Calculated properties

1. Cl_Si substitutional defect at the Σ5 (310)[001] symmetric tilt GB in NiSi2 (fluorite), substituting for Si 0.2 Å from the boundary plane, one solute atom per 0.92 nm²: r²SCAN (remark: not checked against measurements) energy change on moving the solute from a substitutional site in bulk NiSi2 to the segregation site -1.76 eV